Computed values

At the HSE06 level, CsPt2Se3 (R-3m) shows a calculated VBM–CBM gap of 1.76 eV.